{"formula": "Sr2LaTaO6", "sg": "C2/m", "xc": "DFT (r2SCAN)", "reciprocal of the direction-averaged inverse hole effective mass [m0]": 3.151, "maximum zone-centre phonon frequency ω_max of the modelled cell [cm⁻¹]": 778.7}
{"formula": "InAlPSb", "sg": "R3m", "case": "uniaxial [1-100] strain of +2.4%", "xc": "hybrid DFT (HSE06)", "energy difference ΔE with respect to the unstrained lattice [meV atom⁻¹]": 4.485, "σ (uniaxial, tension positive) [GPa]": 2.154}